First-principles data

HSE06 hybrid DFT predicts that W_Zr in free-standing monolayer 1T-ZrSe2 (remark: such sites, shapes and spins missed their lab check) has a spin magnetic moment per supercell, charge state +2 of 0.0 Bohr magnetons, a minimum W–Se distance for defect charge +2 of 2.34 Å, a Bader charge on W (q = +2) of 1.61 e, a spin magnetic moment per supercell, charge state +1 of 1 Bohr magnetons, a spin magnetic moment per supercell, charge state 0 of 2 Bohr magnetons and a minimum W–Se distance for defect charge 0 of 2.58 Å.